Calculated properties

Calculations on VGa<sub>2</sub>MgO<sub>6</sub> (space group #1) with r²SCAN+U yield a heat of formation of -2.4 eV per atom.

With r²SCAN+rVV10, we obtain for BiGe<sub>5</sub>Te<sub>4</sub> (space group #139) a width of the hyperbolic frequency range of 0.00 eV and a mean imaginary dielectric constant ε₂ due to interband transitions at wavelengths of 800 to 2500 nm of 109.

With DFT-r2SCAN, we obtain for SrAg4In6 (space group P-6m2) an average Bader volume of Sr of 22.0 Å^3, an average Bader volume of Ag of 22.7 Å^3 and an average Bader volume of In of 24.2 Å^3.

Calculations on Ba5Bi2Sb (space group Pbam) with r²SCAN+rVV10 yield a Fermi-level DOS including spin-orbit effects of 0.10 per eV per atom.

Calculations on In<sub>2</sub>Rh<sub>2</sub>Ba (space group #12) with DFT-r2SCAN yield an average Bader volume of Ba of 26.7 Å^3, an average Bader volume of Rh of 22.6 Å^3 and an average Bader volume of In of 25.0 Å^3.

Calculations on InTl<sub>3</sub>Br<sub>6</sub> (space group #84) with r²SCAN+rVV10 yield a theoretical smallest direct gap of 2.57 eV and a theoretical band gap including spin-orbit coupling of 2.34 eV.

With r²SCAN+rVV10 shifted to the HSE06 gap, we obtain for PdPoBr<sub>2</sub> (space group #11) a theoretical absorption threshold measured from the band-gap energy of 0.54 eV, an energy at which direct absorption first reaches 10 per micrometre of 1.60 eV, a direct optical absorption coefficient α at λ = 589 nm of 35 per μm and an ideal solar cell efficiency η (thickness L = 0.5 μm, direct absorption) of 17.0 %.

Experimentally, NaZn3H2As3O12 (C2/c) has a refractive index of 1.753 (at 589 nm, middle principal value). Calculations on NaZn<sub>3</sub>H<sub>2</sub>As<sub>3</sub>O<sub>12</sub> (space group #15) with r²SCAN shifted to the HSE06 gap yield an index of refraction at 589 nm along a principal axis tilted 38° from a of 1.77, a principal index of refraction at λ = 589 nm with vibration direction 15° from c of 1.77 and a b-axis refractive index at 589 nm of 1.80.